We ran r2SCAN with hybrid band edges on amorphous Zn0.9Hf0.1O0.67N0.29 on GaN (remark: a learned potential made the glass; this method failed a lab check: barrier for electrons) and found that its conduction band discontinuity (Zn$_{0.9}$Hf$_{0.1}$O$_{0.67}$N$_{0.29}$ relative to GaN) is -0.664 eV. We ran r2SCAN with hybrid band edges on a HfO$_2$/Si$_3$Ge gate stack (remark: a learned potential made the glass; this method failed its lab check) and found that its conduction band discontinuity (HfO$_2$ relative to Si$_3$Ge) is 1.704 eV and its valence band discontinuity (hole barrier) is 3.613 eV. When IrAs$_3$ (110) on a ZnTe (110) substrate is calculated with r2SCAN+rVV10, the ideal work of separation (W$_{sep}$) is 1.02 J m⁻², the shortest interatomic distance across the interface is 2.55 angstrom and the interface dipole barrier is -0.09 eV. When a CoSi$_2$ (111)/CoF$_2$ (100) stack is calculated with r2SCAN+rVV10 with HSE06 band edges (remark: this method failed a lab check: a barrier's change between two metals on one substrate), the n-type SBH is 2.21 eV and the p-type SBH is 2.76 eV. We ran r2SCAN with HSE06 band edges on the F-terminated diamond (110)–K interface (remark: this method failed its lab check) and found that its n-type SBH is 0.48 eV and its p-type SBH is 4.82 eV. We ran r2SCAN on largely disordered Cd$_3$Pb in contact with ZrO$_2$ (remark: a learned potential made the glass) and found that its work function of the separated electrode is 3.893 eV and its unrelaxed work of separation is 0.414 J m⁻². We ran r2SCAN+rVV10 on P-62m Pt2Ge(10-10) on R-3m SrZrN2(10-14) and found that its shortest interatomic distance across the interface is 2.09 angstrom and its interface dipole barrier is 2.65 eV. When an YZn (100)/SrMoO$_4$ (001) stack is calculated with r2SCAN+rVV10 with HSE06 band edges (remark: this method failed a lab check: a barrier's change between two metals on one substrate), the n-type SBH is 0.45 eV and the p-type SBH is 4.73 eV. When ZnSnAs$_2$ (110) on an AgAlSe$_2$ (101) substrate is calculated with r2SCAN+rVV10, the ideal work of separation (W$_{sep}$) is 0.62 J m⁻², the shortest interatomic distance across the interface is 2.48 angstrom and the interface dipole barrier is 0.20 eV. When CaF$_2$ (110) (fluorite structure) covered by TiAl (101) is calculated with r2SCAN+rVV10 with HSE06 band edges, the n-type SBH is 2.76 eV. When the SrTi$_{0.25}$Sn$_{0.75}$O$_3$/Na$_{0.5}$K$_{0.5}$TaO$_3$ heterojunction, coherently strained to (001)-oriented BaTiO$_3$ is calculated with a dielectric-dependent hybrid + spin-orbit coupling, the VBM of SrTi0.25Sn0.75O3 relative to Na0.5K0.5TaO3 is -0.215 eV, the computed band gap E$_g$ of SrTi0.25Sn0.75O3 is 5.226 eV and the computed band gap E$_g$ of Na0.5K0.5TaO3 is 3.848 eV. When RuGe (100) on a RuSi (100) substrate is calculated with r2SCAN+rVV10, the ideal work of separation (W$_{sep}$) is 4.63 J m⁻², the shortest interatomic distance across the interface is 2.37 angstrom and the interface dipole barrier is -0.04 eV. When PbF$_2$ (110) (fluorite structure) covered by Au (111) is calculated with r2SCAN+rVV10 (remark: this method failed a lab check: a work of adhesion's change between two substrates), the separation work is 0.49 J m⁻², the W$_{ad}$ (capped at 2γ_metal) is 0.49 J m⁻² and the contact angle θ is 127 °. When an Y$_{0.6}$B$_{0.4}$O$_{1.5}$/4H-SiC gate stack is calculated with r2SCAN with hybrid band edges (remark: a learned potential made the glass), the valence band discontinuity (hole barrier) is 2.404 eV. We ran r2SCAN+rVV10 on a RuB2(001) (Pmmn)/BaSnF6(11-20) (R-3) junction (remark: this method failed a lab check: work of separation) and found that its ideal work of separation (W$_{sep}$) is 0.55 J m⁻². When Cs$_2$PbCl$_6$ (110) on a BiSe$_2$ (100) substrate is calculated with r2SCAN+rVV10, the ideal work of separation (W$_{sep}$) is 0.53 J m⁻², the shortest interatomic distance across the interface is 2.59 angstrom and the interface dipole barrier is 0.69 eV. When LiYF$_4$ (112) (scheelite structure) covered by CuAu (101) is calculated with r2SCAN+rVV10 with HSE06 band edges, the n-type SBH is 4.36 eV. We ran r2SCAN+rVV10 on TlBr (110) on a SnO$_2$ (110) substrate and found that its ideal work of separation (W$_{sep}$) is 0.83 J m⁻², its shortest interatomic distance across the interface is 2.37 angstrom and its interface dipole barrier is -1.58 eV. When β-Al0.75In0.25GaO3/β-Al0.25Ga1.75O3 on β-Ga2O3(010) is calculated with a dielectric-dependent hybrid + spin-orbit coupling (remark: this method failed a lab check: barrier for holes), the VBM of β-Al$_{0.75}$In$_{0.25}$GaO$_3$ relative to β-Al$_{0.25}$Ga$_{1.75}$O$_3$ is -0.046 eV. When HfNi2Si2 on 4H-SiC(000-1) is calculated with r2SCAN with HSE06 band edges (remark: this method failed its lab check), the n-type SBH is 1.96 eV and the p-type SBH is 1.18 eV. We ran r2SCAN+rVV10 with HSE06 band edges on an Ag (110)/AlGaAs$_2$ (100) [zincblende (110)] stack (remark: this method failed a lab check: a barrier's change between two metals on one substrate) and found that its n-type SBH is 1.03 eV and its p-type SBH is 0.72 eV. When GeS monolayer on a Ti (10-10) electrode is calculated with r2SCAN+rVV10 (remark: the sheet didn't stay whole), the unrelaxed work of separation W$_{sep}$ is 3.868 J m⁻², the interfacial spacing is 1.368 angstrom, the contact work function is 3.940 eV and the E$_{vac}$(with sheet) − E$_{vac}$(without sheet) is 0.400 eV. When largely disordered PbZn in contact with Al$_2$O$_3$ is calculated with r2SCAN with HSE06 band edges (remark: a learned potential made the glass; doubtful), the p-type SBH is 4.333 eV. We ran r2SCAN on Sb on amorphous ZrO2 (remark: a learned potential made the glass; this method failed a lab check: effective work function on HfO₂) and found that its effective work function (EWF) is 4.574 eV. We ran r2SCAN+rVV10 on CoPt (001) on a NiAs (10-11) substrate and found that its ideal work of separation (W$_{sep}$) is 3.56 J m⁻², its shortest interatomic distance across the interface is 2.29 angstrom and its work function of CoPt minus that of NiAs is -0.16 eV. We ran r2SCAN+rVV10 on HfSiO$_4$ (101) on an α-W (110) substrate (remark: this method missed its lab check) and found that its ion-clamped dielectric constant of the film perpendicular to its plane is 3.77. When IrSi (010) (MnP structure) covered by Ni (111) is calculated with r2SCAN+rVV10, the interfacial separation is 1.91 angstrom. We ran r2SCAN with HSE06 band edges on AlCr in contact with HfSiO$_4$ (remark: a learned potential made the glass; doubtful) and found that its p-type SBH is 4.907 eV. We ran r2SCAN on the 3C-SiC (110)–YIn$_3$ interface and found that its interface energy is 1.75 J m⁻². We ran r2SCAN on NbRh on 4H-SiC(0001) and found that its interface energy is 0.41 J m⁻². When cubic LaAlO$_3$ (110) on a Bi$_2$MoO$_6$ (120) substrate is calculated with r2SCAN+rVV10, the ideal work of separation (W$_{sep}$) is 1.25 J m⁻², the shortest interatomic distance across the interface is 1.87 angstrom and the interface dipole barrier is -0.56 eV. We ran r2SCAN+rVV10 on Ca$_2$Ge (001) on a Nd$_2$O$_2$Te (101) substrate and found that its ideal work of separation (W$_{sep}$) is 0.98 J m⁻², its shortest interatomic distance across the interface is 2.21 angstrom and its interface dipole barrier is 1.45 eV.